DFT results

| Crystal | Space group | System | Functional | Lowest optical phonon at the zone centre (negative if imaginary) [cm⁻¹] |
|---|---|---|---|---|
| In₂Li₂S₃Se | C2 | - | PET-MAD-S 1.6 (machine-learned potential) | 82.43 |
| Cu2MnGeS2Te2 | Fmm2 | - | r²SCAN | 49.59 |
| InZnRh₂ | P4/mmm | -1% biaxial strain in the (110) plane | GGA-PBEsol | 131.1 |
| Pb₂SiGe₃ | Cm | at 2 GPa | PET-OMat-S (machine-learned potential) | 32.24 |
| AuCd-type PtMo | - | -0.5% uniaxial strain along [001] | PET-MAD-S 1.6 (machine-learned potential) | 92.27 |
| Ti3C2N | P-3m1 | - | r²SCAN | 182.3 |
| Zr₂Hf | P6/mmm | -0.5% biaxial strain in the (0001) plane | GGA-PBEsol | 87.43 |
| hexagonal tungsten monocarbide | - | +2.4% uniaxial strain along [0001] | SevenNet-0 (machine-learned potential) | 375.1 |